Simulation summary

## rhombohedral ZnIn₂SnO₆(101̄7) surface in No. 146
r²SCAN+rVV10 results
E_surf: 1.42 J/m²

## monoclinic GeI₂Cl(111̄) surface in No. 12
r²SCAN+rVV10 results
E_surf: 0.10 J/m²

## Mo2CuAl5 in P4/mmm, (101) surface
r2SCAN meta-GGA results
E_surf: 2.13 J/m²

## hexagonal Pd₅AuIn₃(101̄1) surface in No. 193
r2SCAN meta-GGA results
E_surf: 1.27 J/m²

## Pr2Pd2Ag in P4/mbm, (211) surface
r2SCAN meta-GGA results
E_surf: 0.97 J/m²

## monoclinic LiH₅C₃O₄(001) surface in No. 14
r²SCAN+rVV10 results
E_surf: 0.10 J/m²

## monoclinic Cu₂HgSiTeS₃(110) surface in No. 8
r2SCAN meta-GGA results
E_surf: 0.33 J/m²

## orthorhombic Fe₂Co₅Ge(110) surface in No. 55
r2SCAN meta-GGA results
E_surf: 2.23 J/m²